Computed values

Task: estimate the optPBE-vdW result for RbBaAs (P63/mmc) (remark: doubtful).
Answer: conduction-band effective mass 0.19 m_0

Task: estimate the GGA-PBEsol result for NaBrF4 (sodium tetrafluorobromate) (I-4).
Answer: conduction-band effective mass 2.11 m_0

Task: estimate the MS1 result for CaCd2Al2Se6 (P1).
Answer: conduction-band effective mass 0.26 m_0

Task: estimate the r²SCAN result for K6B2Sb3As (P1).
Answer: conduction-band effective mass 0.71 m_0

Task: estimate the r²SCAN+SOC result for Ag2ZnBr4 (I-4).
Answer: conduction-band effective mass 0.29 m_0

Task: estimate the PBEsol+D3 result for ordered AlP0.375As0.5Sb0.125 (Pm).
Answer: conduction-band effective mass 0.29 m_0

Q: What does GGA-PBEsol give for ScTlGeBr6 (P312) (remark: doubtful)?
A: The conduction-band effective mass is 2.62 m_0.

Q: What does DFT-LDA give for InTaF6 (Fm-3m)?
A: The conduction-band effective mass is 2.51 m_0.

Q: What does GGA-PBEsol give for ordered In0.25Al0.75P0.5Sb0.5 (P3m1) (remark: doubtful: the gap is so narrow that the bands may be inverted)?
A: The conduction-band effective mass is 0.21 m_0.

Q: What does DFT-LDA give for Na2SrI4 (C2/m)?
A: The conduction-band effective mass is 0.56 m_0.

Task: estimate the mTASK result for KMg4P3 (R-3m).
Answer: conduction-band effective mass 0.40 m_0

Q: What does r²SCAN give for InAl6P7 (R3m)?
A: The conduction-band effective mass is 0.34 m_0.

Q: What does LDA (VWN) give for HfAuGa (F-43m)?
A: The conduction-band effective mass is 0.38 m_0.

Q: What does HSE give for Ca2Al2Se5 (Ima2)?
A: The conduction-band effective mass is 0.39 m_0.

Q: What does DFT-LDA give for KGaSSe (C2/m)?
A: The conduction-band effective mass is 0.20 m_0.

Q: What does GGA-PBEsol give for LuGaO3 (R32)?
A: The conduction-band effective mass is 0.31 m_0.

Q: What does r²SCAN give for BiSb3O8 (C2)?
A: The conduction-band effective mass is 0.74 m_0.

Task: estimate the r²SCAN result for ScGe2TaO6 (Amm2).
Answer: conduction-band effective mass 0.57 m_0

Q: What does MGGAC give for TlCdBiCl6 (P312) (remark: doubtful)?
A: The conduction-band effective mass is 1.13 m_0.

Task: estimate the r²SCAN result for Sn3SeS5 (P3m1).
Answer: conduction-band effective mass 0.44 m_0

Q: What does SOGGA11 give for LiAsN2 (I-42d)?
A: The conduction-band effective mass is 0.45 m_0.

Q: What does r²SCAN give for AgHfPO5 (C2/c)?
A: The conduction-band effective mass is 0.52 m_0.

Task: estimate the GGA-PBEsol result for RbLi2SeCl (I4mm).
Answer: conduction-band effective mass 0.37 m_0

Task: estimate the TASK result for ordered InTe0.25S0.75 (Pm).
Answer: conduction-band effective mass 0.34 m_0

Task: estimate the r²SCAN result for CsN3 (cesium azide) (P4/mmm).
Answer: conduction-band effective mass 0.71 m_0

Task: estimate the SOGGA11 result for ordered ZnS0.6Te0.4 (C2).
Answer: conduction-band effective mass 0.14 m_0

Task: estimate the GGA-PBEsol result for ordered CsSnBrCl1.5I0.5 (Amm2).
Answer: conduction-band effective mass 0.14 m_0

Q: What does r²SCAN give for K2LaBiS4 (P2/m)?
A: The conduction-band effective mass is 0.44 m_0.

Task: estimate the SCAN result for Ga4AlSb5 (Imm2) (remark: doubtful: the gap is so narrow that the bands may be inverted).
Answer: conduction-band effective mass 0.02 m_0

Q: What does mTASK give for Ag2HgSiS2Se2 (Fmm2)?
A: The conduction-band effective mass is 0.20 m_0.

Q: What does r²SCAN give for BaAgBiS3 (P21/m)?
A: The conduction-band effective mass is 0.40 m_0.

Q: What does DFT-LDA give for SnSi5 (Imm2) (remark: doubtful: the gap is so narrow that the bands may be inverted)?
A: The conduction-band effective mass is 0.26 m_0.